Computed values

Q: What does r²SCAN give for C_Si at the NiSi$_2$(111) (Si-terminated)/TaN(0001) (WC-type, Ta-terminated) coincidence interface (0.88 nm² of interface per solute atom, surface cell ratio 7:12, relative rotation 10.9°, residual TaN strain -1% / -1%) (remark: not checked against measurements; an idealized interface, with no sites tried inside the TaN)?
A: The segregation energy from its most stable form, off the lattice sites beside an empty Si site, in bulk NiSi2 (negative if bound) (most stable site) is -2.16 eV.